Relaxed structures from a DFT study of W on Si's site at the 90° Shockley partial in Si (Fd-3m)

They can include metastable forms and reference structures, such as a clean host or a free molecule. Learned potentials proposed many of the starting structures, and made any amorphous part.

The defect in the dipole's cell (Si575W, net moment 2 μB), relaxed in r2SCAN:
576
Lattice="18.8602 -18.9094 0.0129 21.0645 18.9094 -0.0214 0 0 15.3992" pbc="T T T"
Si 21.822 -15.348 0.014
Si 21.735 -12.991 0.012
Si 17.281 -12.209 0.009
Si 23.92 -12.162 0.015
Si 10.546 -9.874 0.008
Si 17.259 -9.843 0.01
Si 23.9 -9.82 0.015
Si 19.487 -9.056 0.013
Si 19.522 -6.695 0.017
Si 26.133 -6.703 0.018
Si 8.261 -5.882 0.006
Si 15.072 -5.899 0.007
Si 21.751 -5.904 0.019
Si 28.343 -5.943 0.045
Si 15.173 -3.532 0.009
Si 21.863 -3.547 0.021
Si 3.676 -2.756 0.011
Si 17.449 -2.759 0.014
Si 24.1 -2.757 0.019
Si 17.748 -0.409 0.022
Si 24.333 -0.404 0.025
Si 1.07 0.396 0.011
Si 19.988 0.397 0.01
Si 20.262 2.748 0.017
Si 7.337 2.791 0.001
Si 26.989 2.755 0.021
Si 13.745 2.893 0.023
Si 29.329 3.39 0.013
Si 22.511 3.546 0.019
Si 15.956 3.6 0.015
Si 29.357 5.801 0.007
Si 16.018 5.934 0.015
Si 22.619 5.905 0.011
Si 31.599 6.63 -0.014
Si 18.228 6.708 0.009
Si 24.862 6.684 0.015
Si 24.893 9.05 0.004
Si 11.645 9.063 -0.003
Si 18.25 9.055 0.005
Si 13.855 9.812 0.028
Si 20.457 9.85 -0.002
Si 27.13 9.83 0.01
Si 20.421 12.206 -0.011
Si 27.104 12.206 -0.004
Si 22.63 12.997 -0.011
Si 22.532 15.356 -0.019
Si 28.407 -3.602 0.07
Si 30.609 -2.876 0.141
Si 3.339 -0.397 0.07
Si 7.626 0.428 0.069
Si 26.565 0.433 0.097
Si 13.836 12.141 0.057
Si 13.353 0.61 0.27
Si 31.048 -0.6 0.524
Si 11.137 0.615 1.258
Si 33.258 -0.595 1.592
Si 11.723 -3.425 1.806
Si 10.578 2.866 1.763
Si 16.306 -16.151 1.917
Si 18.51 -15.349 1.93
Si 18.415 -12.992 1.931
Si 25.022 -12.96 1.925
Si 13.89 -12.261 1.927
Si 20.624 -12.201 1.935
Si 13.891 -9.867 1.924
Si 20.596 -9.844 1.936
Si 27.188 -9.821 1.916
Si 16.132 -9.066 1.937
Si 29.407 -9.1 1.936
Si 9.432 -9.043 1.935
Si 22.805 -9.044 1.941
Si 16.169 -6.689 1.943
Si 22.836 -6.694 1.944
Si 9.437 -6.638 1.925
Si 18.417 -5.91 1.944
Si 25.051 -5.913 1.941
Si 11.69 -5.825 1.867
Si 4.833 -3.532 1.94
Si 33.736 -2.875 1.899
Si 20.777 -2.753 1.947
Si 14.062 -2.702 1.914
Si 23.258 0.407 1.945
Si 37.661 0.395 1.856
Si 16.971 2.75 1.945
Si 4.07 2.761 1.928
Si 23.605 2.753 1.947
Si 32.72 3.376 1.907
Si 19.196 3.544 1.945
Si 6.223 3.607 1.904
Si 12.712 3.728 1.927
Si 32.713 5.793 1.907
Si 19.3 5.899 1.936
Si 25.979 5.895 1.945
Si 12.735 6.036 1.937
Si 28.252 6.622 1.949
Si 14.953 6.73 1.94
Si 21.523 6.698 1.936
Si 8.341 6.766 1.867
Si 28.269 9.025 1.93
Si 14.959 9.056 1.947
Si 21.557 9.058 1.927
Si 17.155 9.846 1.928
Si 23.781 9.849 1.927
Si 17.118 12.19 1.917
Si 23.755 12.214 1.918
Si 19.308 12.992 1.912
Si 25.979 13.011 1.92
Si 19.205 15.344 1.894
Si 21.39 16.146 1.9
Si 21.048 18.502 1.892
Si 29.408 -6.782 1.95
Si 31.601 -6.022 2.016
Si 25.143 -3.561 1.95
Si 18.525 -3.547 1.95
Si 27.355 -2.789 1.982
Si 7.057 -2.704 1.952
Si 14.535 -0.374 2.017
Si 21.012 -0.398 1.957
Si 27.584 -0.43 1.988
Si 4.471 0.414 1.991
Si 16.757 0.396 1.973
Si 30.372 2.63 2.012
Si 25.89 3.529 1.964
Si 31.582 -3.7 2.07
Si 6.786 -0.338 2.103
Si 29.802 0.318 2.276
Si 11.237 -0.342 3.467
Si 34.234 0.333 3.606
Si 36.549 -0.416 3.744
Si 9.466 3.683 3.698
Si 15.06 -13.014 3.847
Si 26.09 -9.072 3.848
Si 12.777 -9.032 3.842
Si 12.795 -6.632 3.823
Si 34.812 -3.602 3.848
Si 10.662 -2.649 3.754
Si 1.079 0.403 3.817
Si 33.979 2.699 3.802
Si 13.686 2.782 3.835
Si 36.202 3.529 3.817
Si 9.449 6.007 3.769
Si 31.608 6.633 3.843
Si 18.24 9.035 3.848
Si 27.152 9.861 3.849
Si 20.414 12.196 3.838
Si 27.148 12.254 3.84
Si 16.02 12.962 3.848
Si 22.62 12.989 3.838
Si 22.517 15.346 3.825
Si 18.104 16.149 3.816
Si 19.637 -16.146 3.855
Si 21.824 -15.344 3.863
Si 21.73 -12.993 3.86
Si 17.284 -12.216 3.855
Si 23.923 -12.195 3.86
Si 10.548 -9.871 3.856
Si 17.263 -9.85 3.857
Si 23.89 -9.852 3.862
Si 19.488 -9.062 3.861
Si 19.525 -6.702 3.864
Si 26.097 -6.744 3.864
Si 28.311 -6.042 3.869
Si 15.058 -5.871 3.867
Si 21.749 -5.905 3.868
Si 8.324 -5.802 3.859
Si 28.336 -3.735 3.882
Si 21.854 -3.55 3.87
Si 15.133 -3.494 3.876
Si 8.311 -3.387 3.851
Si 3.652 -2.763 3.853
Si 24.08 -2.758 3.871
Si 17.429 -2.746 3.879
Si 3.318 -0.404 3.854
Si 17.719 -0.395 3.945
Si 24.293 -0.403 3.873
Si 13.435 0.424 3.91
Si 19.983 0.399 3.915
Si 26.507 0.38 3.869
Si 20.269 2.75 3.874
Si 26.985 2.709 3.901
Si 7.291 2.893 3.856
Si 15.906 3.545 3.865
Si 22.517 3.548 3.873
Si 29.356 5.821 3.906
Si 15.997 5.895 3.862
Si 22.627 5.912 3.862
Si 18.21 6.685 3.858
Si 24.871 6.699 3.865
Si 11.642 6.77 3.859
Si 11.641 9.089 3.867
Si 24.909 9.071 3.853
Si 13.861 9.807 3.877
Si 20.447 9.839 3.85
Si 13.849 12.129 3.902
Si 30.474 -2.882 4.004
Si 29.324 3.421 3.963
Si 7.699 0.603 4.121
Si 29.92 -0.629 4.488
Si 9.904 0.607 5.125
Si 27.736 -0.615 5.575
Si 10.443 2.85 5.631
Si 11.713 -3.434 5.74
Si 33.434 -0.425 5.655
Si 37.684 0.396 5.67
Si 8.355 6.747 5.72
Si 19.219 15.347 5.742
Si 21.091 18.511 5.721
Si 16.294 -16.154 5.767
Si 18.502 -15.357 5.78
Si 18.411 -12.998 5.783
Si 25.02 -12.944 5.799
Si 13.941 -12.206 5.774
Si 20.62 -12.208 5.787
Si 20.589 -9.852 5.789
Si 13.917 -9.83 5.766
Si 27.196 -9.829 5.768
Si 22.798 -9.059 5.787
Si 29.402 -9.065 5.803
Si 9.432 -9.045 5.783
Si 16.153 -9.047 5.781
Si 16.186 -6.68 5.782
Si 22.823 -6.713 5.793
Si 29.404 -6.742 5.814
Si 9.436 -6.644 5.781
Si 31.611 -6.009 5.833
Si 18.432 -5.905 5.789
Si 25.034 -5.942 5.789
Si 11.684 -5.831 5.762
Si 25.101 -3.606 5.797
Si 4.816 -3.548 5.771
Si 18.541 -3.547 5.793
Si 27.31 -2.894 5.79
Si 33.711 -2.79 5.757
Si 7.026 -2.706 5.766
Si 14.023 -2.696 5.824
Si 20.793 -2.75 5.8
Si 21.079 -0.401 5.824
Si 4.304 0.407 5.81
Si 23.322 0.405 5.824
Si 16.956 2.745 5.797
Si 4.072 2.773 5.777
Si 23.607 2.756 5.803
Si 19.189 3.539 5.795
Si 25.881 3.529 5.809
Si 32.861 3.509 5.764
Si 6.23 3.629 5.8
Si 12.656 3.583 5.762
Si 12.701 5.93 5.772
Si 19.296 5.898 5.786
Si 25.976 5.898 5.794
Si 32.785 5.883 5.762
Si 14.919 6.682 5.785
Si 21.522 6.692 5.786
Si 28.232 6.668 5.803
Si 14.945 9.018 5.792
Si 21.555 9.053 5.776
Si 28.259 9.054 5.781
Si 17.147 9.814 5.771
Si 23.779 9.843 5.776
Si 17.125 12.157 5.756
Si 23.749 12.207 5.764
Si 19.308 12.989 5.76
Si 25.971 12.997 5.763
Si 21.404 16.15 5.75
Si 31.59 -3.686 5.873
Si 6.517 -0.373 5.877
Si 16.594 0.404 5.869
Si 30.639 2.681 5.864
Si 14.269 -0.335 5.958
Si 31.256 0.374 6.1
Si 9.809 -0.373 7.311
Si 34.828 -3.637 7.647
Si 10.409 -2.68 7.596
Si 36.725 -0.409 7.633
Si 26.837 0.338 7.603
Si 34.519 0.375 7.557
Si 9.461 3.676 7.591
Si 9.44 5.999 7.647
Si 19.633 -16.149 7.709
Si 21.822 -15.348 7.714
Si 15.073 -12.994 7.705
Si 21.735 -12.99 7.713
Si 17.294 -12.2 7.711
Si 23.921 -12.161 7.715
Si 10.553 -9.859 7.709
Si 17.266 -9.834 7.712
Si 23.901 -9.818 7.715
Si 12.789 -9.049 7.693
Si 19.493 -9.05 7.715
Si 26.11 -9.037 7.694
Si 12.819 -6.664 7.674
Si 19.529 -6.689 7.72
Si 26.136 -6.697 7.712
Si 8.26 -5.881 7.705
Si 15.077 -5.894 7.709
Si 21.759 -5.898 7.721
Si 28.347 -5.93 7.739
Si 28.41 -3.586 7.739
Si 8.184 -3.508 7.694
Si 15.177 -3.529 7.711
Si 21.87 -3.539 7.727
Si 3.677 -2.754 7.712
Si 17.454 -2.756 7.719
Si 24.108 -2.748 7.723
Si 17.757 -0.408 7.735
Si 24.499 -0.408 7.689
Si 1.066 0.397 7.715
Si 20.004 0.397 7.732
Si 20.267 2.748 7.722
Si 27.049 2.704 7.695
Si 34.018 2.71 7.691
Si 7.335 2.792 7.701
Si 13.742 2.892 7.723
Si 29.354 3.443 7.731
Si 22.517 3.544 7.726
Si 15.953 3.601 7.716
Si 36.225 3.55 7.687
Si 29.369 5.838 7.711
Si 16.017 5.935 7.714
Si 22.621 5.904 7.715
Si 11.643 6.746 7.692
Si 18.226 6.71 7.709
Si 24.864 6.684 7.717
Si 31.616 6.65 7.688
Si 11.642 9.071 7.704
Si 18.249 9.057 7.702
Si 24.893 9.051 7.705
Si 13.859 9.802 7.714
Si 27.129 9.834 7.708
Si 20.456 9.852 7.698
Si 13.847 12.127 7.729
Si 20.422 12.208 7.688
Si 27.103 12.209 7.694
Si 16.031 12.937 7.672
Si 22.629 13.001 7.69
Si 22.532 15.359 7.682
Si 18.117 16.136 7.665
Si 30.622 -2.862 7.833
Si 3.336 -0.396 7.772
Si 7.622 0.428 7.767
Si 13.347 0.61 7.971
Si 31.154 -0.606 8.26
Si 11.131 0.615 8.958
Si 33.34 -0.616 9.305
Si 11.722 -3.423 9.506
Si 10.575 2.867 9.463
Si 16.314 -16.148 9.629
Si 18.516 -15.346 9.636
Si 18.419 -12.989 9.635
Si 25.023 -12.956 9.626
Si 13.903 -12.246 9.629
Si 20.628 -12.197 9.637
Si 13.899 -9.856 9.626
Si 20.602 -9.84 9.637
Si 27.191 -9.815 9.616
Si 16.139 -9.058 9.639
Si 29.403 -9.079 9.644
Si 9.434 -9.038 9.637
Si 22.811 -9.039 9.642
Si 16.176 -6.682 9.645
Si 22.847 -6.688 9.645
Si 9.437 -6.634 9.626
Si 18.425 -5.904 9.646
Si 25.066 -5.908 9.641
Si 11.69 -5.822 9.568
Si 4.831 -3.532 9.642
Si 33.775 -2.903 9.585
Si 14.061 -2.701 9.614
Si 23.387 0.39 9.624
Si 37.686 0.399 9.599
Si 23.636 2.744 9.639
Si 4.071 2.763 9.63
Si 16.969 2.753 9.645
Si 32.751 3.407 9.612
Si 19.195 3.547 9.644
Si 25.924 3.498 9.636
Si 6.223 3.61 9.605
Si 12.71 3.728 9.627
Si 32.731 5.816 9.61
Si 19.298 5.902 9.635
Si 25.994 5.875 9.629
Si 12.734 6.036 9.637
Si 28.254 6.639 9.65
Si 14.951 6.732 9.639
Si 21.522 6.7 9.635
Si 8.342 6.771 9.569
Si 28.268 9.036 9.63
Si 14.958 9.057 9.643
Si 21.556 9.06 9.627
Si 17.155 9.845 9.626
Si 23.78 9.851 9.626
Si 17.12 12.187 9.616
Si 23.754 12.215 9.618
Si 19.31 12.99 9.614
Si 25.979 13.011 9.621
Si 19.209 15.341 9.599
Si 21.393 16.147 9.605
Si 21.064 18.504 9.615
Si 29.409 -6.752 9.657
Si 31.624 -6.06 9.688
Si 31.629 -3.754 9.722
Si 25.155 -3.557 9.651
Si 18.535 -3.541 9.654
Si 27.381 -2.79 9.67
Si 7.056 -2.704 9.652
Si 20.791 -2.747 9.651
Si 14.532 -0.373 9.716
Si 21.093 -0.398 9.651
Si 27.709 -0.438 9.661
Si 4.47 0.415 9.693
Si 16.751 0.399 9.673
Si 30.419 2.681 9.71
Si 6.785 -0.338 9.803
Si 30.008 0.357 10.009
Si 11.234 -0.342 11.166
Si 34.194 0.306 11.355
Si 9.466 3.683 11.398
Si 12.778 -9.03 11.543
Si 26.109 -9.045 11.55
Si 12.796 -6.631 11.524
Si 10.66 -2.649 11.454
Si 36.526 -0.423 11.465
Si 1.09 0.406 11.534
Si 33.968 2.681 11.515
Si 13.685 2.782 11.533
Si 36.192 3.521 11.523
Si 9.449 6.007 11.469
Si 31.609 6.639 11.544
Si 24.877 6.689 11.55
Si 18.238 9.038 11.55
Si 24.911 9.065 11.546
Si 20.413 12.196 11.541
Si 27.147 12.254 11.541
Si 16.024 12.951 11.55
Si 22.619 12.988 11.54
Si 22.515 15.344 11.531
Si 18.102 16.145 11.521
Si 19.643 -16.143 11.56
Si 21.83 -15.337 11.566
Si 15.056 -13.02 11.551
Si 21.737 -12.984 11.562
Si 17.281 -12.218 11.558
Si 23.931 -12.182 11.561
Si 10.551 -9.868 11.557
Si 17.263 -9.851 11.559
Si 23.905 -9.834 11.563
Si 19.49 -9.06 11.562
Si 19.531 -6.699 11.565
Si 26.128 -6.706 11.569
Si 28.345 -5.971 11.593
Si 15.059 -5.87 11.566
Si 21.759 -5.901 11.569
Si 8.323 -5.802 11.56
Si 28.43 -3.628 11.587
Si 34.814 -3.618 11.555
Si 15.134 -3.493 11.575
Si 21.869 -3.546 11.572
Si 8.31 -3.387 11.551
Si 30.665 -2.852 11.649
Si 3.652 -2.764 11.557
Si 24.103 -2.757 11.573
Si 17.429 -2.744 11.576
Si 3.325 -0.404 11.562
Si 17.73 -0.395 11.632
Si 24.405 -0.416 11.581
Si 13.431 0.424 11.607
Si 20.003 0.398 11.587
Si 26.665 0.388 11.6
Si 20.276 2.75 11.565
Si 27.021 2.728 11.592
Si 7.292 2.893 11.556
Si 15.903 3.55 11.564
Si 22.527 3.544 11.557
Si 29.359 5.834 11.599
Si 15.995 5.901 11.564
Si 22.631 5.908 11.554
Si 18.209 6.687 11.558
Si 11.642 6.771 11.558
Si 11.641 9.091 11.566
Si 13.862 9.804 11.577
Si 20.446 9.84 11.551
Si 27.152 9.861 11.55
Si 13.851 12.123 11.601
Si 29.339 3.444 11.66
Si 7.7 0.603 11.82
W 29.123 -0.964 11.883
Si 9.904 0.607 12.825
Si 33.189 -0.471 13.324
Si 10.443 2.85 13.33
Si 11.713 -3.434 13.44
Si 37.669 0.389 13.377
Si 8.355 6.747 13.419
Si 19.209 15.345 13.449
Si 21.082 18.509 13.427
Si 16.289 -16.159 13.47
Si 18.498 -15.357 13.482
Si 18.41 -12.998 13.484
Si 25.022 -12.943 13.498
Si 13.914 -12.233 13.473
Si 20.621 -12.204 13.487
Si 13.905 -9.849 13.465
Si 20.595 -9.846 13.489
Si 27.196 -9.829 13.468
Si 16.143 -9.059 13.48
Si 29.399 -9.066 13.499
Si 9.43 -9.047 13.483
Si 22.806 -9.048 13.487
Si 16.181 -6.688 13.48
Si 22.837 -6.697 13.494
Si 29.408 -6.743 13.524
Si 9.435 -6.645 13.481
Si 31.616 -6.03 13.541
Si 18.428 -5.91 13.487
Si 25.055 -5.918 13.494
Si 11.683 -5.832 13.462
Si 18.539 -3.55 13.488
Si 25.15 -3.574 13.49
Si 4.817 -3.55 13.473
Si 20.791 -2.751 13.493
Si 27.374 -2.808 13.534
Si 33.701 -2.797 13.454
Si 7.026 -2.707 13.467
Si 14.022 -2.696 13.522
Si 21.077 -0.401 13.499
Si 4.312 0.408 13.513
Si 23.318 0.407 13.485
Si 30.569 2.545 13.528
Si 16.957 2.746 13.492
Si 4.075 2.773 13.478
Si 23.604 2.758 13.492
Si 32.794 3.444 13.462
Si 19.191 3.539 13.486
Si 25.875 3.537 13.492
Si 6.232 3.631 13.5
Si 12.657 3.582 13.46
Si 32.753 5.835 13.461
Si 12.703 5.927 13.468
Si 19.297 5.898 13.482
Si 25.974 5.902 13.486
Si 14.918 6.688 13.489
Si 21.524 6.69 13.48
Si 28.233 6.663 13.502
Si 14.941 9.026 13.5
Si 28.259 9.05 13.483
Si 21.556 9.051 13.473
Si 17.146 9.815 13.476
Si 23.781 9.837 13.472
Si 17.121 12.157 13.465
Si 23.75 12.202 13.463
Si 19.305 12.988 13.463
Si 25.972 12.995 13.464
Si 21.396 16.148 13.454
Si 31.594 -3.719 13.584
Si 6.522 -0.373 13.579
Si 30.817 0.121 13.557
Si 16.595 0.404 13.555
Si 27.607 -0.464 13.655
Si 14.27 -0.335 13.652
Si 9.813 -0.373 15.011
Si 34.392 0.341 15.189
Si 10.41 -2.681 15.296
Si 36.638 -0.415 15.304
Si 9.463 3.675 15.29
Si 9.441 5.998 15.346
Si 19.633 -16.15 15.406
Si 15.058 -13.009 15.401
Si 12.782 -9.059 15.392
Si 26.107 -9.041 15.394
Si 12.815 -6.671 15.372
Si 34.8 -3.63 15.363
Si 8.186 -3.509 15.394
Si 33.983 2.684 15.378
Si 36.197 3.534 15.382
Si 11.645 6.74 15.388
Si 16.021 12.943 15.38
Si 18.093 16.138 15.366
